Simulation summary

| Crystal | Symmetry | Case | Theory | Remark | Result | measured |
|---|---|---|---|---|---|---|
| Tl | P63/mmc | - | PBE | - | N(E) within ~0.2 eV of EF 0.470 states/eV per atom; isotropically averaged Drude plasma energy 7.090 eV; in-plane Drude plasma frequency 6.568 eV; intraband plasma frequency ωp (E ∥ c) 8.033 eV; direction-averaged ρλ 11.82 10⁻¹⁶ Ω m²; ab-plane ρ × λ 13.79 10⁻¹⁶ Ω m² | - |
| HfZrSn2Te8 | - | 2D form, biaxial strain ε∥ = -1.5% | PBEsol | - | N(E) within ~0.2 eV of EF 0.423 states/eV per atom; ΔE vs. the undeformed cell 4.447 meV/atom; mean in-plane 2D stress (positive = tensile) -0.936 N/m | - |
| monoclinic CoPdTe4 | P2/m | (001) in-plane biaxial strain of -1.6% | LDA | - | N(E) within ~0.2 eV of EF 0.403 states/eV per atom; ΔE vs. the undeformed cell 4.032 meV/atom; average in-plane normal stress (+ tensile, − compressive) -1.889 GPa | - |
| Ga2Te3 | R-3m | - | LDA (VWN) | - | N(E) within ~0.2 eV of EF 0.367 states/eV per atom | - |
| Mn3Fe3GaGe | P4mm | - | PBE | - | N(E) within ~0.2 eV of EF 0.702 states/eV per atom; DOS spin polarization near EF 21.07 %; largest on-site spin moment 2.136 μB | - |
| Nb2CO2 | - | 2D form, biaxial strain ε∥ = -1% | r²SCAN | - | N(E) within ~0.2 eV of EF 0.191 states/eV per atom; ΔE vs. the undeformed cell 4.521 meV/atom; mean in-plane 2D stress (positive = tensile) -4.170 N/m | - |
| monoclinic WCrB8 | C2/m | - | PBE | - | N(E) within ~0.2 eV of EF 0.116 states/eV per atom | - |
| B2 TiPt | - | pressurized to 3 GPa | PW91+SOC | - | N(E) within ~0.2 eV of EF 1.438 states/eV per atom; mean Fermi speed 3.572 10⁵ m/s | - |
| orthorhombic MnCoPt6 | Pmm2 | - | r²SCAN | - | N(E) within ~0.2 eV of EF 0.933 states/eV per atom; DOS spin polarization near EF -16.30 %; largest on-site spin moment 3.953 μB | - |
| tetragonal CuSn2 | I4/mmm | - | PBE | - | N(E) within ~0.2 eV of EF 0.406 states/eV per atom; mean Fermi speed 9.318 10⁵ m/s | - |
| hcp Y | P63/mmc | +1.2% biaxial strain in the (0001) plane | PBE | - | N(E) within ~0.2 eV of EF 1.960 states/eV per atom; mean Fermi speed 2.647 10⁵ m/s; ΔE vs. the undeformed cell 2.116 meV/atom; average in-plane normal stress (+ tensile, − compressive) 1.025 GPa | - |
| Zr2Ti2CN3 | R-3m | +1.5% biaxial strain in the (0001) plane | LDA | - | N(E) within ~0.2 eV of EF 0.351 states/eV per atom | - |
| Ta | Im-3m | - | AM05 | - | N(E) within ~0.2 eV of EF 1.284 states/eV per atom; mean Fermi speed 6.219 10⁵ m/s; shear modulus (VRH average) 70.85 GPa; E_Hill 191.2 GPa; second-order elastic constant C11 294.9 GPa; second-order elastic constant C12 170.4 GPa | shear modulus = 69.2 GPa (bcc), Young's modulus = 186 GPa (body-centered cubic, 298 K), C11 = 262 GPa (bcc), C12 = 154.46 GPa (cubic, single crystal, 298 K) |
| tetragonal PtCu3Al4 | P4/mmm | biaxially strained by +3% in the (001) plane, cell otherwise fixed | PBEsol | - | N(E) within ~0.2 eV of EF 0.263 states/eV per atom; average in-plane normal stress (+ tensile, − compressive) 7.035 GPa | - |
| tetragonal NbO2 | P4_2/mnm | in the VO2 lattice | PBE | - | N(E) within ~0.2 eV of EF 0.485 states/eV per atom | - |
| CaGa | Cmcm | - | LDA | - | N(E) within ~0.2 eV of EF 0.545 states/eV per atom | - |
| tetragonal InAgTe2 | P-42_1m | in the YAgTe2 lattice | r²SCAN | doubtful | N(E) within ~0.2 eV of EF 0.249 states/eV per atom | - |
| hexagonal TaWSe4 | P-6m2 | (0001) in-plane biaxial strain of +4.5% | LDA | - | N(E) within ~0.2 eV of EF 0.464 states/eV per atom | - |
| trigonal HfTaSnS6 | P3m1 | pressurized to 2 GPa | PBE+D3(BJ) | - | N(E) within ~0.2 eV of EF 0.251 states/eV per atom | - |
| orthorhombic PdCoPt3Ni3 | Pmm2 | - | PW91 | - | N(E) within ~0.2 eV of EF 1.373 states/eV per atom; DOS spin polarization near EF -59.34 %; largest on-site spin moment 1.987 μB | - |
| trigonal Ag2MnSiO4 | P-3m1 | biaxially strained by +4.5% in the (0001) plane, cell otherwise fixed | PBE+D3(BJ) | - | N(E) within ~0.2 eV of EF 0.238 states/eV per atom; DOS spin polarization near EF -62.88 %; largest on-site spin moment 2.665 μB; average in-plane normal stress (+ tensile, − compressive) 13.36 GPa | - |
| CsHgSe | Cmcm | - | PBEsol | - | N(E) within ~0.2 eV of EF 0.952 states/eV per atom | - |
| monoclinic WAs2 | C2/m | - | PBEsol | - | N(E) within ~0.2 eV of EF 0.388 states/eV per atom | - |
| TiVO4 | I-4m2 | - | r²SCAN | - | N(E) within ~0.2 eV of EF 0.546 states/eV per atom; DOS spin polarization near EF 99.99 %; largest on-site spin moment 1.058 μB | - |